reaction Mo(CH2CHCH2)Cp(CO)2* → MoCp(CO)2* + CH2CHCH2* on Mo(110) precovered with 11.4 O per nm², 1.75 nm² of surface per periodic cell | harmonic transition-state theory on RPBE//rev-vdW-DF2 (remark: the layer has a lower arrangement that the search missed; the layer rearranges into a higher form than its reference, and a lower one may exist; may be too fast, as any rise to the separated fragments isn't counted) | log₁₀ of the reaction probability per gas-surface collision at 300 °C, without blocking by the layer: -29.4
CH3CH2OH* dissociation to CH3CH2O* and H* on the Ir(111) surface at a Cp precoverage of 1.9 nm⁻², 1.61 nm² of surface per periodic cell | harmonic transition-state theory on optB88-vdW//rev-vdW-DF2 (remark: the same calculation in rev-vdW-DF2 missed its lab check on clean surfaces' barriers; the layer has a lower arrangement that the search missed; any barrier to entering the layer is left out) | log₁₀ of the reaction probability per gas-surface collision at 300 °C, without blocking by the layer: -2.5
dissociation of adsorbed Ta(CH3)3Cl2 into adsorbed Ta(CH3)2Cl2 and CH3 on Al-terminated Al3Ta(110) with 17.9 preadsorbed Ta atoms per nm², 1.4 nm² of surface per periodic cell | harmonic transition-state theory on RPBE//rev-vdW-DF2 (remark: may be too fast, as any rise to the separated fragments isn't counted; DFT didn't follow the whole path; further bonds break past the saddle) | log10 of the reaction probability per incident gas molecule at 300 °C: 0.0
reaction Ru(Me-amd)2(CO)2* → Ru(Me-amd)(CO)2* + Me-amd* on Ru(10-15) precovered with 11.8 H per nm², 1.69 nm² cell, Me-amd: N,N'-dimethylacetamidinate | harmonic transition-state theory on RPBE//rev-vdW-DF2 (remark: the barrier may be far too high, as the path may not begin at the reactant's lowest pose; the saddle has no imaginary mode on a rigid slab; any barrier to entering the layer is left out; may be too fast, as any rise to the separated fragments isn't counted) | log₁₀ of the reaction probability per gas-surface collision at 300 °C, without blocking by the layer: -17.1
reaction Cu(hfac)(cod)* → Cu(CF3C(O)CC(CF3)O)(cod)* + H* on Al-terminated θ-CuAl2(001) precovered with 1.6 hfac per nm², 1.83 nm² cell, cod: 1,5-cyclooctadiene, hfac: hexafluoroacetylacetonate | harmonic transition-state theory on optB88-vdW//rev-vdW-DF2 (remark: the same calculation in rev-vdW-DF2 missed its lab check on clean surfaces' barriers; the surface itself rearranges; the layer rearranges into a higher form than its reference, and a lower one may exist; may be too fast, as any rise to the separated fragments isn't counted) | log₁₀ of the reaction probability per gas-surface collision at 300 °C, without blocking by the layer: 0.0
reaction SiCl4* → SiCl3* + Cl* on Ni-terminated δ-Ni2Si(100) (axes b < a < c) precovered with 5.7 Cl per nm², 1.05 nm² of surface per periodic cell | harmonic transition-state theory on r2SCAN+rVV10//rev-vdW-DF2 (remark: the same calculation in rev-vdW-DF2 missed its lab check on clean surfaces' barriers; any barrier to entering the layer is left out; DFT didn't follow the whole path; may be too fast, as any rise to the separated fragments isn't counted) | log₁₀ of the reaction probability per gas-surface collision at 300 °C, without blocking by the layer: -3.8
reaction Si2H6* → SiH3SiH2* + H* on Si-terminated PtSi(011) (axes b < a < c) precovered with 3.8 CH3 per nm², 1.58 nm² of surface per periodic cell | harmonic transition-state theory on r2SCAN+rVV10//rev-vdW-DF2 (remark: the same calculation in rev-vdW-DF2 missed its lab check on clean surfaces' barriers; any barrier to entering the layer is left out) | log₁₀ of the reaction probability per gas-surface collision at 300 °C, without blocking by the layer: -1.1
surface step Si3H8* → SiH3SiH2* + SiH3* on Si-terminated C54-TiSi2(111) with a preadsorbed CH3CH(CH3)O coverage of 4.4 nm⁻², 1.36 nm² of surface per periodic cell | harmonic transition-state theory on RPBE//rev-vdW-DF2 (remark: the layer has a lower arrangement that the search missed; the saddle has no imaginary mode on a rigid slab; the surface itself rearranges; counts from the reactant's rearranged layer; the top may be too high, as its layer is in a higher form than the reactant's; the search may have missed a lower arrangement of the layer) | log₁₀ of the reaction probability per gas-surface collision at 300 °C, without blocking by the layer: -43.8